Simulation summary

hybrid DFT (HSE06) predicts that the (11$\bar{2}$0) GaPbIO$_{6}$ surface [P312] (10.3-Å-thick slab) has a surface energy of 0.94 J/m2.
DFT (LDA) gives the (110) surface of Mg2NiAg [Fm-3m] (11.1 Å film) (remark: doubtful: it includes the strain energy of another functional's geometry) a surface energy of 1.21 J/m2.
hybrid DFT (HSE06) predicts that the (100) YNi$_{4}$Sb$_{2}$ surface [P4$_{2}$/mnm] (3.7-Å-thick slab) (remark: doubtful: it includes the strain energy of another functional's geometry) has a surface energy of 1.43 J/m2.
r2SCAN+SOC gives the (010) surface of Sr2Pt2In [C2/c] (5.9 Å film) (remark: doubtful: it includes the strain energy of another functional's geometry) a surface energy of 0.98 J/m2.